Computed values

(11-20) face of 4H-SiC, initially bare, after uptake of 29.8 F per square nanometre, 1.07 nm^2 surface supercell / r2SCAN+rVV10 (remark: a rebuilt layer, which a real surface needn't reach; this method missed its lab check on level shifts) / shift of the vacuum level from the unmodified surface (against the potential deep in the slab) 0.97 eV